Crystal  Symmetry  Theory  Remark  Formation energy [eV/atom]
Cr$_3$Ni$_3$C$_2$N$_2$  Cm  BEEF-vdW  doubtful  0.1
HfNbCN  P3m1  r²SCAN  -  -1.2
TiAg$_2$Al  P4/mmm  PBEsol  -  -0.1
Au6Zn8Ga  R-3  PET-OMAD-S (machine-learned potential)  -  -0.2
Zr$_2$CoGe  P2$_1$/m  HSE06  doubtful: it includes the strain energy of another functional's geometry  -0.5
IrPdPtAgO$_6$  R3  SevenNet-0 (machine-learned potential)  -  -0.4
MnPtRhPd$_6$  Cm  HSE06  not the ground state; doubtful: it includes the strain energy of another functional's geometry  -0.3
Pd$_4$Pt$_4$Zn$_3$  Cm  r²SCAN  -  -0.4
Zr$_4$Ru$_3$Rh  Amm2  r²SCAN  -  -0.6
SrBi2HfS4O2  P1  BEEF-vdW  doubtful: it includes the strain energy of another functional's geometry  -1.5
TaMoO$_4$  I4$_1$md  r2SCAN+D3(BJ)-ATM  -  -2.5
TiNi5  F-43m  r2SCAN+rVV10  -  -0.2
HfZrTaS$_6$  P312  r2SCAN+SOC  doubtful: it includes the strain energy of another functional's geometry  -1.6
Hf$_2$Ta$_3$V$_2$C$_7$  R3m  PBEsol  -  -0.7
Y2HfN3  I4/mmm  r²SCAN  -  -1.9
Fe$_2$PdNi$_6$  C2/m  MACE-MPA-0 (machine-learned potential)  -  0.0